Relaxed structures from a DFT study of SiMe4 adsorbed on bare β-Si3N4(0001)

They can include metastable forms and reference structures, such as a clean host or a free molecule. Learned potentials proposed many of the starting structures, and made any amorphous part.

A slab (C4H30N60Si46), relaxed in r2SCAN+rVV10 with the first 60 atoms held:
140
Lattice="13.1581 0 0 -6.5791 11.3953 0 0 0 28" pbc="T T F"
H 10.907 0.976 5
H 6.859 1.361 5
H 1.971 1.461 5
H 4.328 4.775 5
H 0.28 5.159 5
H 8.55 5.26 5
H -2.251 8.573 5
H 6.859 8.957 5
H 1.971 9.058 5
H 4.546 1.866 5.36
H -0.657 2.727 5.36
H 9.268 3.005 5.359
H -2.033 5.664 5.36
H 5.922 6.525 5.36
H 2.689 6.803 5.359
H 4.546 9.463 5.36
H -0.657 10.323 5.36
H -3.89 10.602 5.359
N 8.772 0 6.197
Si 10.487 0.212 6.197
Si 7.731 1.379 6.197
Si 1.52 2.207 6.197
N -0.203 2.392 6.197
N 4.609 2.426 6.197
N 8.752 2.779 6.197
N 2.193 3.798 6.197
Si 3.908 4.011 6.197
Si 1.152 5.177 6.197
Si 8.099 6.006 6.197
N -1.97 6.225 6.197
N 6.376 6.191 6.197
N 2.173 6.577 6.197
N -4.386 7.597 6.197
Si -2.672 7.809 6.197
Si 7.731 8.975 6.197
Si 1.52 9.804 6.197
N -0.203 9.989 6.197
N 4.609 10.023 6.197
N -4.406 10.375 6.197
N 4.386 0 7.649
N 10.985 1.02 7.649
N 1.97 1.372 7.649
N 6.782 1.406 7.649
Si 5.059 1.591 7.649
Si -1.152 2.42 7.649
Si 9.251 3.586 7.649
N -2.193 3.799 7.649
N 4.406 4.818 7.649
N 0.203 5.205 7.649
N 8.549 5.171 7.649
Si -1.52 5.389 7.649
Si 5.427 6.218 7.649
Si 2.672 7.384 7.649
N 4.386 7.597 7.649
N -2.173 8.617 7.649
N 1.97 8.969 7.649
N 6.782 9.003 7.649
Si 5.059 9.188 7.649
Si -1.152 10.017 7.649
Si -3.908 11.183 7.649
Si 10.505 0.181 9.071
Si 7.748 1.401 9.065
Si 1.491 2.21 9.07
N -0.233 2.355 9.115
N 4.654 2.419 9.115
N 8.745 2.811 9.109
N 2.191 3.8 9.117
Si 3.923 3.989 9.074
Si 1.166 5.205 9.072
Si 8.066 5.989 9.115
N -1.922 6.213 9.118
N 6.346 6.154 9.113
N 2.155 6.62 9.113
N 8.777 7.587 9.119
Si -2.66 7.779 9.067
Si 7.75 8.99 9.069
Si 1.487 9.803 9.072
N -0.233 9.959 9.114
N 4.65 10.013 9.113
N -4.421 10.415 9.111
N 2.195 11.393 9.123
N 10.907 1.019 10.549
N 6.811 1.316 10.534
N 2.029 1.447 10.542
N 4.314 4.84 10.539
N -2.253 8.629 10.533
N 6.812 8.924 10.531
N 2.016 9.028 10.541
N 4.381 0.001 10.596
Si 5.077 1.579 10.635
Si -1.168 2.397 10.636
Si 9.253 3.61 10.617
N -2.186 3.794 10.61
N 0.238 5.127 10.553
N 8.583 5.214 10.588
Si -1.498 5.381 10.64
Si 5.428 6.215 10.647
Si 2.679 7.406 10.631
N 4.385 7.597 10.581
Si 5.088 9.166 10.63
Si -1.179 10.005 10.633
Si -3.917 11.205 10.635
Si 7.959 1.41 11.765
Si 1.343 2.363 11.788
Si 3.892 3.786 11.79
Si 1.391 5.268 11.787
Si -2.744 7.586 11.771
Si -5.2 9.049 11.771
Si 1.325 9.924 11.795
Si 3.877 11.345 11.786
N -0.239 2.371 12.041
N 4.664 2.405 12.043
N 8.804 2.748 12.01
Si 7.941 6.013 12.002
N 6.325 6.138 12.038
N -1.943 6.215 12.041
N 2.182 6.634 12.045
N -0.254 9.976 12.043
N 4.652 9.973 12.046
N -4.425 10.429 12.032
N 8.76 7.608 12.233
N 2.206 3.801 12.261
N 2.197 11.358 12.265
H 8.247 4.187 13.235
H 9.638 5.467 13.303
C 8.645 5.125 13.658
H -1.788 3.315 13.791
H 8.009 5.797 14.233
H -1.365 4.802 14.632
H 8.733 1.857 14.709
C -1.902 3.855 14.734
Si 9.487 4.161 15.171
C 8.517 2.604 15.473
H 7.44 2.786 15.482
H -1.416 3.269 15.52
H 8.79 2.179 16.443
H -3.367 6.298 16.391
C 9.323 5.336 16.608
H 8.277 5.517 16.866
H 9.815 4.92 17.49

A slab (C4H30N60Si46), relaxed in r2SCAN+rVV10 with the first 60 atoms held:
140
Lattice="13.1581 0 0 -6.5791 11.3953 0 0 0 28" pbc="T T F"
H 10.907 0.976 5
H 6.859 1.361 5
H 1.971 1.461 5
H 4.328 4.775 5
H 0.28 5.159 5
H 8.55 5.26 5
H -2.251 8.573 5
H 6.859 8.957 5
H 1.971 9.058 5
H 4.546 1.866 5.36
H -0.657 2.727 5.36
H 9.268 3.005 5.359
H -2.033 5.664 5.36
H 5.922 6.525 5.36
H 2.689 6.803 5.359
H 4.546 9.463 5.36
H -0.657 10.323 5.36
H -3.89 10.602 5.359
N 8.772 0 6.197
Si 10.487 0.212 6.197
Si 7.731 1.379 6.197
Si 1.52 2.207 6.197
N -0.203 2.392 6.197
N 4.609 2.426 6.197
N 8.752 2.779 6.197
N 2.193 3.798 6.197
Si 3.908 4.011 6.197
Si 1.152 5.177 6.197
Si 8.099 6.006 6.197
N -1.97 6.225 6.197
N 6.376 6.191 6.197
N 2.173 6.577 6.197
N -4.386 7.597 6.197
Si -2.672 7.809 6.197
Si 7.731 8.975 6.197
Si 1.52 9.804 6.197
N -0.203 9.989 6.197
N 4.609 10.023 6.197
N -4.406 10.375 6.197
N 4.386 0 7.649
N 10.985 1.02 7.649
N 1.97 1.372 7.649
N 6.782 1.406 7.649
Si 5.059 1.591 7.649
Si -1.152 2.42 7.649
Si 9.251 3.586 7.649
N -2.193 3.799 7.649
N 4.406 4.818 7.649
N 0.203 5.205 7.649
N 8.549 5.171 7.649
Si -1.52 5.389 7.649
Si 5.427 6.218 7.649
Si 2.672 7.384 7.649
N 4.386 7.597 7.649
N -2.173 8.617 7.649
N 1.97 8.969 7.649
N 6.782 9.003 7.649
Si 5.059 9.188 7.649
Si -1.152 10.017 7.649
Si -3.908 11.183 7.649
N 8.779 0.008 9.131
Si 10.51 0.194 9.118
Si 7.751 1.408 9.074
Si 1.492 2.196 9.117
N -0.228 2.374 9.098
N 4.652 2.412 9.116
N 8.744 2.823 9.116
N 2.197 3.788 9.131
Si 3.923 3.978 9.074
Si 1.166 5.194 9.069
Si 8.063 6.009 9.074
N -1.935 6.22 9.103
N 6.341 6.16 9.116
N 2.16 6.609 9.103
N 8.762 7.599 9.131
Si -2.664 7.788 9.069
Si 7.735 9.005 9.117
Si 1.498 9.809 9.069
N -0.225 9.96 9.103
N 4.638 10.011 9.098
N -4.41 10.406 9.097
Si -1.206 2.44 10.541
N 0.235 5.144 10.535
N -2.241 8.62 10.536
N 2.007 9.026 10.535
Si 5.069 9.13 10.54
Si -3.862 11.22 10.539
N 4.416 0.008 10.575
N 10.999 0.979 10.6
N 1.928 1.38 10.599
N 6.835 1.353 10.554
Si 5.108 1.587 10.637
Si 9.23 3.63 10.637
N 10.944 3.82 10.575
N 4.333 4.799 10.554
N 8.569 5.243 10.553
Si -1.495 5.399 10.623
Si 5.4 6.178 10.637
Si 2.651 7.4 10.623
N 4.379 7.567 10.575
N 6.811 9.036 10.6
Si -1.155 9.991 10.623
Si 7.986 1.459 11.801
Si 3.85 3.75 11.802
Si 1.416 5.217 11.756
Si 7.902 6.186 11.801
Si -2.768 7.559 11.755
Si 1.353 10.013 11.756
N -0.207 2.542 11.907
N 4.481 9.943 11.906
N -4.271 10.302 11.904
N 4.632 2.371 12.047
N 8.79 2.826 12.047
N -1.962 6.197 12.024
N 6.317 6.198 12.046
N 2.194 6.596 12.024
N -0.229 9.996 12.024
Si 10.602 0.174 12.101
Si 1.431 2.127 12.1
Si 7.707 9.092 12.1
N 8.796 0.016 12.268
N 2.196 3.771 12.268
N 8.747 7.608 12.267
H -0.665 2.997 12.687
H 4.319 9.32 12.687
H -3.645 10.469 12.681
C 11.415 0.658 13.699
C 1.447 1.18 13.697
C 6.882 9.555 13.698
H 2.404 0.722 13.96
H 11.326 1.713 13.968
H 6.012 8.952 13.968
Si 0.003 0 14.146
H 10.777 0.137 14.434
H 1.325 1.992 14.434
H 7.651 9.261 14.433
C 0.01 0.002 16.026
H -0.242 0.989 16.422
H 5.864 10.684 16.427
H -5.586 11.126 16.419

A slab (C4H30N60Si46), relaxed in r2SCAN+rVV10 with the first 60 atoms held:
140
Lattice="13.1581 0 0 -6.5791 11.3953 0 0 0 28" pbc="T T F"
H 10.907 0.976 5
H 6.859 1.361 5
H 1.971 1.461 5
H 4.328 4.775 5
H 0.28 5.159 5
H 8.55 5.26 5
H -2.251 8.573 5
H 6.859 8.957 5
H 1.971 9.058 5
H 4.546 1.866 5.36
H -0.657 2.727 5.36
H 9.268 3.005 5.359
H -2.033 5.664 5.36
H 5.922 6.525 5.36
H 2.689 6.803 5.359
H 4.546 9.463 5.36
H -0.657 10.323 5.36
H -3.89 10.602 5.359
N 8.772 0 6.197
Si 10.487 0.212 6.197
Si 7.731 1.379 6.197
Si 1.52 2.207 6.197
N -0.203 2.392 6.197
N 4.609 2.426 6.197
N 8.752 2.779 6.197
N 2.193 3.798 6.197
Si 3.908 4.011 6.197
Si 1.152 5.177 6.197
Si 8.099 6.006 6.197
N -1.97 6.225 6.197
N 6.376 6.191 6.197
N 2.173 6.577 6.197
N -4.386 7.597 6.197
Si -2.672 7.809 6.197
Si 7.731 8.975 6.197
Si 1.52 9.804 6.197
N -0.203 9.989 6.197
N 4.609 10.023 6.197
N -4.406 10.375 6.197
N 4.386 0 7.649
N 10.985 1.02 7.649
N 1.97 1.372 7.649
N 6.782 1.406 7.649
Si 5.059 1.591 7.649
Si -1.152 2.42 7.649
Si 9.251 3.586 7.649
N -2.193 3.799 7.649
N 4.406 4.818 7.649
N 0.203 5.205 7.649
N 8.549 5.171 7.649
Si -1.52 5.389 7.649
Si 5.427 6.218 7.649
Si 2.672 7.384 7.649
N 4.386 7.597 7.649
N -2.173 8.617 7.649
N 1.97 8.969 7.649
N 6.782 9.003 7.649
Si 5.059 9.188 7.649
Si -1.152 10.017 7.649
Si -3.908 11.183 7.649
Si 10.502 0.18 9.074
Si 7.746 1.396 9.069
Si 1.484 2.21 9.074
N -0.238 2.362 9.116
N 4.644 2.422 9.103
N 8.739 2.811 9.103
N 2.183 3.8 9.131
Si 3.915 3.989 9.069
Si 1.156 5.206 9.117
Si 8.076 6.01 9.069
N -1.942 6.212 9.098
N 6.354 6.162 9.103
N 2.17 6.607 9.098
N -4.379 7.605 9.131
Si -2.648 7.791 9.117
Si 7.751 9.005 9.074
Si 1.492 9.793 9.117
N -0.228 9.971 9.098
N 4.652 10.009 9.116
N -4.415 10.42 9.116
N 2.196 11.385 9.131
N 6.813 1.346 10.535
N 4.338 4.822 10.535
N 8.586 5.228 10.535
Si -1.511 5.332 10.54
Si 2.717 7.421 10.54
Si -1.206 10.037 10.54
N 4.364 0.021 10.575
N 10.912 1.001 10.554
N 1.99 1.445 10.554
Si 5.083 1.601 10.623
Si -1.179 2.38 10.637
Si 9.23 3.602 10.623
N 10.957 3.769 10.575
N 0.232 5.237 10.599
Si 5.424 6.193 10.623
N 4.415 7.605 10.575
N -2.159 8.576 10.599
N 6.835 8.95 10.554
N 1.928 8.977 10.599
Si 5.108 9.184 10.637
Si -3.929 11.227 10.637
Si 7.995 1.419 11.755
Si 1.323 2.388 11.801
Si 3.81 3.762 11.756
Si 7.931 6.215 11.756
Si -5.172 9.056 11.801
Si 3.849 11.347 11.801
N -2.099 6.145 11.906
N 2.306 6.505 11.906
N -0.208 10.14 11.906
N -0.263 2.401 12.047
N 4.616 2.399 12.024
N 8.772 2.798 12.024
N 6.348 6.198 12.024
N 4.631 9.967 12.047
N -4.369 10.422 12.047
Si 1.127 5.295 12.1
Si -2.558 7.771 12.1
Si 1.43 9.724 12.1
N 2.168 3.81 12.268
N -4.364 7.613 12.267
N 2.195 11.368 12.267
H -2.262 5.521 12.686
H 2.929 6.675 12.685
H -0.667 10.593 12.686
C 0.302 5.757 13.698
C -1.745 8.256 13.698
C 1.444 8.779 13.697
H -0.569 5.154 13.967
H 2.401 8.324 13.964
H -1.832 9.311 13.966
Si 0 7.598 14.145
H 1.07 5.463 14.434
H -2.383 7.736 14.434
H 1.316 9.59 14.434
C 0.001 7.599 16.024
H -0.732 6.892 16.421
H 0.98 7.319 16.42
H -0.245 8.588 16.419
